Formula; System; Method; Remark; Result
aqueous-phase [Ce(OH)₃(H₂O)₄]+; seven-coordinate pentagonal bipyramid, singlet spin state; B3LYP-D4/C-PCM with no outer waters; -; "oxygen–hydrogen bond length for the most positive hydrogen 0.971 Å; zero point energy E_ZP 337.5 kJ/mol; CN_Ce 7"
aqueous-phase [Pb(NO₃)(H₂O)₄]+; "roughly square pyramidal, singlet, ligand bound by 1 O; ligand, in any protonation state: nitrate"; B3LYP-D4/C-PCM with no outer waters; -; "oxygen–hydrogen bond length for the most positive hydrogen 0.972 Å; zero point energy E_ZP 293.1 kJ/mol; CN_Pb 5"
[FeCl₃(H₂O)₂]- in aqueous media; trigonal bipyramidal, quintet; B3LYP-D4/C-PCM with no outer waters; -; "oxygen–hydrogen bond length for the most positive hydrogen 0.972 Å; zero point energy E_ZP 132.9 kJ/mol; CN_Fe 5"
aqueous-phase [Cd(HO₂)(H₂O)₅]+; "octahedral, singlet, ligand bound by 1 O, protonated at O; ligand, in any protonation state: peroxide"; B3LYP-D4/C-PCM with no outer waters; a structure keeps a stray imaginary mode; "oxygen–hydrogen bond length for the most positive hydrogen 0.971 Å; zero point energy E_ZP 356.8 kJ/mol; CN_Cd 6"
aqueous [Pb(NH3)2(OH)(H2O)]⁺; distorted seesaw, singlet; B3LYP-D4/C-PCM with no outer waters; -; "oxygen–hydrogen bond length for the most positive hydrogen 0.970 Å; zero point energy E_ZP 286.2 kJ/mol; CN_Pb 4"
aqueous [In(NH3)(H2O)5]³⁺; octahedral, singlet; B3LYP-D4/C-PCM with no outer waters; -; "oxygen–hydrogen bond length for the most positive hydrogen 0.974 Å; zero point energy E_ZP 425.0 kJ/mol; CN_In 6"
[Cu(HSO₄)(H₂O)₃] (solvent: water); "distorted seesaw, singlet, ligand bound by 1 sulfuryl O, protonated at sulfuryl O; ligand, in any protonation state: sulfate"; B3LYP-D4/C-PCM with no outer waters; -; "oxygen–hydrogen bond length for the most positive hydrogen 0.971 Å; zero point energy E_ZP 268.1 kJ/mol; CN_Cu 4"
[Fe(C₂H₈N₂)₂(H₂O)₂]3+ (solvent: water); "octahedral, doublet, ligand bound by 4 amine N; ligand, in any protonation state: ethylenediamine"; B3LYP-D4/C-PCM with no outer waters; -; "oxygen–hydrogen bond length for the most positive hydrogen 0.973 Å; zero point energy E_ZP 756.0 kJ/mol; CN_Fe 6"
[In(C₃H₄N₂)₂(H₂O)₄]3+ (solvent: water); "octahedral, singlet, ligand bound by 2 ring N, protonated at ring N ×2; ligand, in any protonation state: imidazole"; B3LYP-D4/C-PCM with no outer waters; -; "oxygen–hydrogen bond length for the most positive hydrogen 0.973 Å; zero point energy E_ZP 648.5 kJ/mol; CN_In 6"
[Ir(NH₂OH)(H₂O)₅]3+ (solvent: water); "octahedral, singlet, ligand bound by 1 amine N, protonated at O on N; ligand, in any protonation state: hydroxylamine"; B3LYP-D4/C-PCM with no outer waters; -; "oxygen–hydrogen bond length for the most positive hydrogen 0.976 Å; zero point energy E_ZP 460.3 kJ/mol; CN_Ir 6"
[ZrCl₂(H₂O)₆]²⁺ complex in water; dodecahedral, S = 0; B3LYP-D4/C-PCM with no outer waters; -; "oxygen–hydrogen bond length for the most positive hydrogen 0.972 Å; zero point energy E_ZP 404.6 kJ/mol; CN_Zr 8"
[Ta(C₆H₅O)(OH)₄(H₂O)] (solvent: water); "octahedral, singlet, ligand bound by 1 phenolic O; ligand, in any protonation state: phenolate"; B3LYP-D4/C-PCM with no outer waters; -; "oxygen–hydrogen bond length for the most positive hydrogen 0.972 Å; zero point energy E_ZP 444.1 kJ/mol; CN_Ta 6"
[RuO₃(OH)(H₂O)]- in aqueous media; trigonal bipyramidal, triplet; B3LYP-D4/C-PCM with no outer waters; -; "oxygen–hydrogen bond length for the most positive hydrogen 0.973 Å; zero point energy E_ZP 121.7 kJ/mol; CN_Ru 5"
[Sn(HPO₄)(H₂O)₃] (solvent: water); "distorted seesaw, singlet, ligand bound by 1 phosphoryl O, protonated at phosphoryl O; ligand, in any protonation state: phosphate"; B3LYP-D4/C-PCM with no outer waters; -; "oxygen–hydrogen bond length for the most positive hydrogen 0.972 Å; zero point energy E_ZP 263.6 kJ/mol; CN_Sn 4"
aqueous-phase [Cu(C₂H₃N)(H₂O)₃]+; "distorted tetrahedral, singlet, ligand bound by 1 N; ligand, in any protonation state: acetonitrile"; B3LYP-D4/C-PCM with no outer waters; -; "oxygen–hydrogen bond length for the most positive hydrogen 0.970 Å; zero point energy E_ZP 308.4 kJ/mol; CN_Cu 4"
[SbCl(OH)₃]- in aqueous media; sawhorse geometry, spin singlet; B3LYP-D4/C-PCM with no outer waters; -; "oxygen–hydrogen bond length for the most positive hydrogen 0.973 Å; zero point energy E_ZP 102.0 kJ/mol; CN_Sb 4"